Ta2Ru3VN6 (P-6m2)
functional: PET-OMat-S (machine-learned potential)
formation enthalpy: -0.06 eV per atom

CsZnInF6 (P312)
functional: LDA
formation enthalpy: -2.68 eV per atom

Ga2Al3As5 (Cm), at p = 2 GPa
functional: r2SCAN
atomic volume: 22.3 Å3/atom

SrPtO3 (P63mc)
functional: PBEsol
remark: without LO-TO splitting
top zone-centre optical mode: 639 cm⁻¹

ZrZnCu4 (F-43m)
functional: HSE06
calculated E_gap: 0.00 eV

Mg6Zn2N (Fm-3m)
functional: HSE06
calculated E_gap: 0.00 eV

ScZrSnC (P-3m1)
functional: r2SCAN-L
formation enthalpy: -0.82 eV per atom

La2AuGe (Amm2)
functional: PET-OMat-S (machine-learned potential)
lowest optical-branch frequency at the BZ center (negative for an imaginary mode): 61.77 cm⁻¹

L21 HfNi2Ga, same cell size and shape as TiNi2Ga
functional: TPSS
net spin moment: 0.00 Bohr magnetons per atom

Ag2Ga2S3Te (P3m1), at p = 1 GPa
functional: optB88-vdW
atomic volume: 23.7 Å3/atom

CsLiGeF6 (P312)
functional: SOGGA11
remark: doubtful: it includes the strain energy of another functional's geometry
formation enthalpy: -2.55 eV per atom

BaAg2SnS4 (I222), [010] axis strained uniaxially by -3.6%
functional: HSE06
calculated minimum direct band gap: 2.156 eV
strain energy per atom: 2.395 meV per atom
axial stress under uniaxial loading (tensile positive): -0.830 GPa